DFT results

* FHLa$_2$SeTe [Imm2, #44]: r²SCAN+rVV10 volume per atom 21.9 Å3/atom
* SSeSr$_2$ [R$\bar{3}$m, #166]: PET-OMat-S+D3(BJ) (machine-learned potential) volume per atom 28.4 Å3/atom
* Gd3ScN [Pm-3m]: HSE06 volume per atom 24.9 Å3/atom
* C$_4$MoV$_3$ [Pmm2, #25]: vdW-DF-C09 volume per atom 11.6 Å3/atom